Computed values

HISS predicts that the (010) surface of NbRu3Ni2Al4 (Amm2) (6.3 Å film) has a vacuum work function of 4.82 eV. HISS predicts that the (110) surface of ScHfAg (Pnma) (8.5 Å film) has a vacuum work function of 3.39 eV.